Compound	Case	Method	Length of the C-Si bond before it breaks [Å]
otherwise hydrogen-terminated 4H-SiC(0001) surface with steps one bilayer high	reaction SiH3* → SiH3(g) (desorption of a radical) at a surface C atom at a step's edge, with an H-terminated C neighbour, 2.62 nm² supercell	r2SCAN+rVV10	1.91